RhSb₃Se₄S₄ (C2/m, No. 12) by rMS-RPBEl (remark: doubtful: it includes the strain energy of another functional's geometry) -> energy of mixing from RhSb3S8 and RhSb3Se8 in the R-3m structure 2.668 meV/atom